Simulation summary

Ta3VW4 [P4/mmm], (110) surface, 4.5 Å film by PBEsol+DMFT -> calculated energy band gap 0.0 eV
Be4Si4SbNAs6 [No. 1] by r2SCAN meta-GGA -> strong-absorption onset (α = 10 μm⁻¹) 2.663 eV, R at 589 nm 32.63 %, RI at 589 nm 3.651, extinction coefficient at 589 nm 0.213, RI at 193 nm 1.767, extinction coefficient at 193 nm 2.746
Mo4MnB2Si [No. 69], neutral B_{i} defect, 32 atoms per supercell by DFT-LDA (remark: not the ground state) -> N(E) within ~0.4 eV of E_F 0.595 states/eV per atom, spin polarization near the Fermi level 10.66 %, net spin magnetization integrated over the cell 8.528 μ_B, largest on-site spin moment 2.178 μ_B
cubic perovskite cesium calcium hydride, neutral Li_{i} defect, relative to the pure elements, supercell of 40 atoms by PET-OMat-S+D3(BJ) (machine-learned potential) -> formation enthalpy 0.3 eV
Ag8In2Sn [No. 2], neutral Sn_{In} defect, relative to the pure elements, supercell of 33 atoms by r2SCAN+SOC (remark: doubtful: it includes the strain energy of another functional's geometry) -> formation enthalpy 0.4 eV
Pd3In [No. 221], As_{In} defect, substituted fraction x = 1/8 by MACE-MPA-0 (machine-learned potential) -> substitution energy E_sub 0.7 eV
Sc2Ni4GaGe3 [No. 115], Zn_{Ga} defect, substituted fraction x = 1/4 by r2SCAN meta-GGA -> substitution energy E_sub 0.5 eV
Hf2CoNi6 [No. 12] by optPBE-vdW -> calculated energy band gap 0.0 eV
Nb2Mn3Pt [R-3m], Au substituting for Pt, 1 in 4 by DFT-LDA -> N(E) within ~0.4 eV of E_F 1.199 states/eV per atom
TaMo [No. 139] by EAM (force field) -> mean atomic volume 17 Å³/atom
BaSrMg2Si2 [No. 99], neutral V_{Si} defect (site 1 of 2), 24 atoms per supercell by AM05 -> N(E) within ~0.4 eV of E_F 0.409 states/eV per atom
Co2TiO4 [Imma], Zr substituting for Ti, 1 in 4 by BLYP (remark: not the ground state) -> calculated energy gap between occupied and unoccupied states 0.000 eV
Hf3Ti3CuTe2 [No. 189] by vdW-DF2 -> N(E) within ~0.4 eV of E_F 0.773 states/eV per atom
(100)-oriented Zr4PtGa surface [No. 97], film thickness 13.3 Å by HSE06 hybrid DFT (remark: doubtful: it includes the strain energy of another functional's geometry) -> surface formation energy 2.0 J m-2
Au4AgIn3Bi2 [No. 156] by r2SCAN meta-GGA -> N(E) within ~0.4 eV of E_F 0.377 states/eV per atom
(100)-oriented Sc5Al3 surface [No. 139], film thickness 8.7 Å by PET-OMat-S (machine-learned potential) -> surface formation energy 1.1 J m-2
Pd2Au5Ag [No. 55], neutral V_{Pd} defect, 32 atoms per supercell by DFT-LDA -> N(E) within ~0.4 eV of E_F 0.335 states/eV per atom
BaAu6Si8 [No. 148], neutral Si_{i} defect, relative to the pure elements, supercell of 30 atoms by r2SCAN meta-GGA -> formation enthalpy 1.7 eV
GST124 [No. 166], neutral V_{Sb} defect, relative to the pure elements, supercell of 28 atoms by DFT (PBEsol) -> formation enthalpy 0.7 eV
SrBi2HfO6 [No. 146] by r2SCAN meta-GGA -> E_f -2.4 eV atom⁻¹
WSiGe [No. 38] by LAK -> N(E) within ~0.4 eV of E_F 0.320 states/eV per atom
IrGe2 [C2/m] by HSE12 (remark: doubtful) -> N(E) within ~0.4 eV of E_F 0.242 states/eV per atom
Pd3Te2 [Ibam], (010) surface, 21.9 Å film by HSE06 hybrid DFT -> calculated energy band gap 0.0 eV
RbK2H2F [No. 139] by r2SCAN meta-GGA -> lattice parameter along the a axis 3.988 angstrom, c lattice constant 16.86 angstrom
LaY4Se5 [No. 166], neutral H_{i} defect, 30 atoms per supercell by HISS -> N(E) within ~0.4 eV of E_F 0.391 states/eV per atom
Ba2CaPt7B2 [No. 12], neutral Ca_{Pt} defect (13-fold site), 36 atoms per supercell by HSE06 hybrid DFT -> N(E) within ~0.4 eV of E_F 0.233 states/eV per atom
TiMoC [R3m] by MS-B86bl -> N(E) within ~0.4 eV of E_F 0.710 states/eV per atom
(11-20)-oriented LaAuAs surface [No. 156], film thickness 8.8 Å by HISS (remark: doubtful: it includes the strain energy of another functional's geometry) -> surface formation energy 0.9 J m-2
GaAlAsSb [No. 156], neutral As_{Sb} defect, 36 atoms per supercell by r2SCAN meta-GGA -> mean radial shift ⟨Δr⟩ of the defect's first neighbours (negative if inward) -0.141 angstrom, maximum host-atom displacement 0.143 angstrom
Co4PtNi8 [C2/m], (001) surface, 10.2 Å film by DFT (PBEsol) -> surface formation energy 3.1 J m-2
Pt5NiGeSi2 [No. 38] by HISS -> calculated energy band gap 0.0 eV
(001)-oriented RuAl3 surface [No. 136], film thickness 9.8 Å by TPSS -> work function φ 3.9 eV